Calculated properties

Compound	System	Functional	Result
Ag_n cluster (n = 2) adsorbed on a 1T-phase SnS$_{2}$ monolayer	energetically preferred 3D or upright adsorption geometry	r2SCAN+rVV10	shortest Ag-Ag distance within the cluster 2.58 Å; shortest distance to a surface S atom 2.63 Å; net Bader charge on the cluster 0.24 e; net Hirshfeld spin moment on the cluster 0.0 μB; adhesion energy against the free cluster frozen in this shape (positive if bound) 1.06 eV
a 4-atom Ag cluster on W(110), with half a layer of O in threefold hollows (2×1)	lowest heaped or upright form	r2SCAN+rVV10	shortest Ag-Ag distance within the cluster 2.65 Å; shortest distance to a surface W atom 2.80 Å; net Bader charge on the cluster -0.16 e; net Hirshfeld spin moment on the cluster 0.0 μB; adhesion energy against the free cluster frozen in this shape (positive if bound) 5.53 eV
Ag4 cluster adsorbed on clean RuAl(110)	lowest-energy flat-lying configuration	PBEsol	shortest Ag-Ag distance within the cluster 2.84 Å; shortest distance to a surface Al atom 2.60 Å; net Bader charge on the cluster -0.87 e; net Hirshfeld spin moment on the cluster 0.0 μB; adhesion energy against the free cluster frozen in this shape (positive if bound) 7.11 eV